Calculated properties

C2H6Cl2SO [P21]
functional: r²SCAN+D4
calculated smallest direct gap: 2.809 eV

NaCuS [P63/mmc]
functional: HSE06
calculated smallest direct gap: 1.559 eV

AgCrKO4 [I-4]
functional: SCAN0
calculated smallest direct gap: 4.295 eV

monoclinic AlNbO4, +0.8% uniaxial strain along [010]
functional: PBE0@PBE
calculated smallest direct gap: 6.468 eV

AlAs2B5N4 [R3]
functional: HSE06
calculated smallest direct gap: 2.963 eV
median energy of optical transitions: 7.891 eV

AlGaK4Li2P4 [I222], at 6 GPa
functional: mTASK
calculated smallest direct gap: 3.472 eV

C10H6Br2N4 [P-1]
functional: optB88-vdW
calculated smallest direct gap: 1.767 eV

Al6As6GaN [Cm], -2.4% uniaxial strain along [100]
functional: r2SCAN
calculated smallest direct gap: 0.915 eV

ClSY [Pmmn]
functional: GLLB-SC
calculated smallest direct gap: 5.191 eV

Ag2BaCaF2Te2 [P4mm]
functional: GW (G₀W₀@PBEsol)
calculated smallest direct gap: 2.179 eV

Cd3Be2Se4Te [R3m], +2% uniaxial strain along [0001]
functional: r2SCAN
calculated smallest direct gap: 0.319 eV

GaInO3 [P61], -3% uniaxial strain along [0001]
functional: PBEsol+D3(BJ)
calculated smallest direct gap: 2.124 eV
measured: unstrained GaInO3 (β-Ga2O3 type, C2/m): band gap 3.3 eV (approximate)

Cl5Nb [P63/mmc]
functional: PBE0
calculated smallest direct gap: 4.713 eV
measured: Cl5Nb (C2/m): band gap 2.7 eV

MgO3Sn2 [Pmn21], +1% biaxial strain in the (001) plane
functional: HSE06
calculated smallest direct gap: 2.185 eV
harmonic mean of the directional hole effective masses: 0.560 m₀
median energy of optical transitions: 4.925 eV

C10H10Cl4N2Zn [P21/c]
functional: OFR2
calculated smallest direct gap: 2.165 eV

HgAs2 [Pna21]
functional: TASK
calculated smallest direct gap: 0.866 eV